DFT results

Formula	Space group	Theory	Result
Ba2NiPoO6	C2/m	hybrid DFT (HSE06)	max. abs. magnetic moment per Ni atom (within atomic spheres) 1.67 μ_B
Fr2MoOCl5	I4mm	hybrid DFT (HSE06)	max. abs. magnetic moment per Mo atom (within atomic spheres) 0.40 μ_B
gold fluoride (Au2F5)	C2/c	hybrid DFT (HSE06)	max. abs. magnetic moment per Au atom (within atomic spheres) 0.26 μ_B
Cs2TlMnCl6	Fm-3m	hybrid DFT (HSE06)	max. abs. magnetic moment per Mn atom (within atomic spheres) 4.29 μ_B; max. abs. magnetic moment per Tl atom (within atomic spheres) 0.10 μ_B